DFT results

According to PBE0-D3(BJ)//ωB97X-D3(BJ), the gas-phase ion-pair formation e⁻ + RuCp(allyl)(CO) → Ru(allyl)(CO)⁺ + Cp⁻ + e⁻ (remark: not checked against measurements) has an E$_{th}$ (thermochemical, 0 K) of 9.48 eV.